DFT results

1. full-Heusler NbFe2Al (Fm-3m): PBE formation energy from the elements -0.4 eV atom⁻¹
2. Ba<sub>2</sub>AsSbS<sub>6</sub> (#225): LDA formation energy from the elements -1.0 eV atom⁻¹
3. ordered Ta<sub>0.5</sub>Nb<sub>0.5</sub>N (#5): PBE formation energy from the elements -1.2 eV atom⁻¹
4. NiCoPd (I4mm): MACE-MPA-0 (machine-learned potential) formation energy from the elements 0.0 eV atom⁻¹